DFT results

TaCu₃ (P4/mmm, #123), neutral Va_Cu defect (13-fold site), 32 atoms per supercell
functional: r2SCAN meta-GGA
density of states within about 0.4 eV of the Fermi level: 0.577 states/eV per atom

Fe3CoAl4 (P4/mmm), In substituting for Al (next to 4 Co and 4 Fe), 1 in 16
functional: DFT (PBEsol)
density of states within about 0.4 eV of the Fermi level: 0.947 states/eV per atom
spin polarisation near the Fermi level: -51.21 %
net spin moment of the cell: 7.69 μB
largest spin moment on one atom: 0.731 μB

Al₂PAs(112̄0) surface (P6̄m2, #187), 9.1 Å thick film
functional: PBEsol+D3(BJ)
electron affinity: 4.21 eV

ZrSe2Cl2, F substituting for Cl in a sheet, 25% F
functional: r2SCAN meta-GGA
remark: doubtful
ionization energy: 6.05 eV

MgLiCuSiSTe₃ (P1, #1)
functional: DFT (PBEsol)
density: 4.348 g/cm³
mean distance to the nearest neighbour: 2.387 Å
lattice constant a: 5.977 Å
lattice constant b: 5.992 Å
lattice constant c: 7.037 Å
mean distance from Cu to its 4 nearest neighbours: 2.487 Å

Ta₅Ti₃Si₈ (Cm, #8)
functional: optB88-vdW
remark: doubtful: it includes the strain energy of another functional's geometry
formation energy: -0.45 eV/atom

mullite-type Bi₂Al₄O₉, Cr_Bi defect, on 1 of 4 sublattice sites
functional: DD-RSH-CAM
calculated widest gap near the Fermi level: 5.692 eV
calculated gap between filled and empty levels: 5.692 eV
net spin moment of the cell: 3 μB
largest spin moment on one atom: 2.944 μB

NbSn₂PtTe₇Se (Pm, #6)
functional: r²SCAN+D3(BJ)
density: 7.072 g/cm³
mean distance to the nearest neighbour: 2.705 Å
lattice constant a: 6.164 Å
lattice constant b: 7.971 Å
lattice constant c: 7.158 Å
β of the conventional cell: 90.41 °

BeAs₂ (C2/c, #15)
functional: SevenNet-0 (machine-learned potential)
formation energy: -0.19 eV/atom

TiTa₂VSi₈ (C2, #5), neutral Va_Ta defect, 36 atoms per supercell
functional: HSE06 hybrid DFT
density of states within about 0.4 eV of the Fermi level: 0.288 states/eV per atom

CsCuF3 (P4/mbm), (101) surface, 8.4 Å film
functional: HSE06 hybrid DFT
surface energy: 0.28 J/m2

VPd3 (Pm-3m), Ag substituting for V, 1 in 8
functional: HISS
largest spin moment on one atom: 2.498 μB

LaScP (I4/mmm, #139)
functional: DFT (PBEsol)
volume: 22.6 Å³/atom

TiSnSb(010) surface (Fddd, #70), 12.1 Å thick film
functional: DFT-LDA
calculated band gap: 0.00 eV

Sc₈BiSbSe₆ (Cmmm, #65)
functional: PET-OMat-S (machine-learned potential)
bulk modulus: 73 GPa

ZrSnS₄ (P2₁/m, #11)
functional: DFT-LDA
mean electron effective mass: 0.62 m_e

RbCrSe2 (P-3m1), (11-20) surface, 7.6 Å film
functional: HSE06 hybrid DFT
calculated band gap: 1.11 eV

Mg₆Rh₂Pd(0001) surface (P3̄m1, #164), 16.9 Å thick film
functional: DFT-LDA
density of states within about 0.2 eV of the Fermi level: 0.332 states/eV per atom

Ru₃Co (P6̄m2, #187), neutral Va_Ru defect (next to 12 Ru), 36 atoms per supercell
functional: r2SCAN meta-GGA
mean outward shift of the defect site's first shell of neighbours: -0.027 Å
largest shift of a host atom: 0.059 Å

RuPt₄Pd(110) surface (P4/mmm, #123), 7.7 Å thick film
functional: HSE06 hybrid DFT
work function: 5.49 eV

HfNi₂As₂(112̄0) surface (P3̄m1, #164), 5.9 Å thick film
functional: HISS
work function: 4.76 eV

YSI (Pmmn, #59)
functional: rVV10
calculated smallest direct gap: 2.451 eV

Rb₂UO₄ (I4/mmm, #139), neutral Va_U defect, 35 atoms per supercell
functional: r2SCAN meta-GGA
net spin moment of the cell: 5.998 μB
largest spin moment on one atom: 0.849 μB

Sc₆Ge₂PTe₃ (C2/m, #12)
functional: DFT (PBEsol)
lowest optical phonon at the zone centre (negative if imaginary): 85.59 cm⁻¹

Zr₃N₂ (R3̄c, #167)
functional: MS1
remark: doubtful: it includes the strain energy of another functional's geometry
formation energy: -1.47 eV/atom

PdIn₂ (I4/mcm, #140)
functional: DFT (PBEsol)
volume: 20.0 Å³/atom

Sr₂PdAg, (110)-oriented film, roughly 13 Å in thickness, outermost Ag sites occupied by Au
functional: GAM
work function: 2.61 eV

BaCrS₂(001) surface (P4/nmm, #129), 9.0 Å thick film
functional: DFT (PBEsol)
calculated band gap: 0.00 eV

Tl₂GeF₆(112̄0) surface (P3̄m1, #164), 8.7 Å thick film
functional: PET-OMat-S (machine-learned potential)
surface energy: 0.19 J/m2

Ga4As3Sb (Pmm2), neutral As vacancy (site 1 of 2), 32-atom cell, from the pure elements
functional: DFT (PBEsol)
formation energy: 3.07 eV

Bi2Se3 (R-3c), neutral Se interstitial, 30-atom cell, Se-rich
functional: DFT-LDA
remark: doubtful: it includes the strain energy of another functional's geometry
formation energy: 0.49 eV

Ti2FeIn (P4/mmm), (110) surface, 8.2 Å film
functional: DFT (PBEsol)
density of states within about 0.2 eV of the Fermi level: 0.936 states/eV per atom